Crystal & Theory & Zero-field splitting D [MHz] & Rhombic splitting E [MHz] & Dipolar coupling b of ¹³C at C1 [MHz] \\
\hline
NV⁻ in 3C-SiC with side Sn and back Sn & PBE (216 sites) & 1098 & 57.4 & 17.2 \\